1. Ca2LaInCu2Se6 (space group Pm): SevenNet-l3i5 (machine-learned potential) wavenumber of the lowest-lying optical phonon at the Brillouin zone centre (negative if imaginary) 42.29 cm-1
2. LiNbS3 (space group R-3, No. 148): GGA-PBEsol wavenumber of the lowest-lying optical phonon at the Brillouin zone centre (negative if imaginary) 98.71 cm-1